First-principles data

PuTe2 (plutonium ditelluride) [P4/nmm, No. 129], (001)-oriented surface, d_slab = 8.7 Å | DFT (r2SCAN) | vacuum work function: 4.5 eV
CaTi2O4 [Cmcm, No. 63], Li_Ti, 1 out of 12 | PET-MAD-S 1.6 (machine-learned potential) | substitution energy: 0.0 eV
Cd2HgSSe2 [Cmc21, No. 36], (010)-oriented surface, d_slab = 3.7 Å | DFT (PBEsol) | specific surface energy: 0.2 J/m2
Pt3Al [I4/mcm], Bi substituting for Al, 1 in 8 | hybrid DFT (HSE06) (remark: doubtful: it includes the strain energy of another functional's geometry) | substitution energy: 2.8 eV
GdCoSi3 [I4mm], Bi substituting for Si (5-fold site), 1 in 15 | DFT (r2SCAN) | electronic DOS in a window of about ±0.4 eV centered on the Fermi energy: 0.333 states/eV per atom | DOS spin polarization near E_F: 2.36 % | M_tot per cell: 34.84 μ_B | largest atomic spin magnetic moment: 7.058 μ_B
TiNb2Ge2 [P4/mbm, No. 127], (100)-oriented surface, d_slab = 6.7 Å | DFT (r2SCAN) | vacuum work function: 4.0 eV
BaMgAuZn [R3m, No. 160], (11-20)-oriented surface, d_slab = 4.7 Å | DFT (PBEsol) | electronic DOS in a window of about ±0.2 eV centered on the Fermi energy: 0.579 states/eV per atom
TiTa2Si6 [C222, No. 21] | PET-MAD-S 1.6 (machine-learned potential) | volume: 14 Å3/atom
RbI3 (rubidium triiodide) [Pnma, No. 62], (001)-oriented surface, d_slab = 14.7 Å | mBEEF | electron affinity (EA): 4.2 eV
Sc2Bi3SbTe9 [P1, No. 1], neutral V_Te (site 4 of 9), vs. pure elements, 30 atoms/cell | PET-MAD-S 1.6+D3(BJ) (machine-learned potential) | formation energy E_f: 1.7 eV
FePt2Ni [P4/mmm, No. 123] | BLYP | electronic DOS in a window of about ±0.4 eV centered on the Fermi energy: 0.949 states/eV per atom | DOS spin polarization near E_F: -55.90 % | largest atomic spin magnetic moment: 3.190 μ_B
AgCu3In [P-1, No. 2], neutral In_Cu (site 4 of 4), vs. pure elements, 30 atoms/cell | rev-vdW-DF2 (remark: doubtful: it includes the strain energy of another functional's geometry) | formation energy E_f: 0.7 eV
Zn2MnNbO6 [P1, No. 1] | r²SCANh | magnetization M: 0.4 μB per atom
InGa3Al2P6 [C2, No. 5], neutral P_i, vs. pure elements, 36 atoms/cell | DFT (r2SCAN) | formation energy E_f: 3.2 eV
TiV2 [I4/mmm], (110) surface, 6.4 Å film | MEAM (force field) | specific surface energy: 2.8 J/m2
Pt5InGe [P4/mmm, No. 123], Ag_Pt (12-fold site), 1 out of 20 | hybrid DFT (HSE06) | substitution energy: 0.2 eV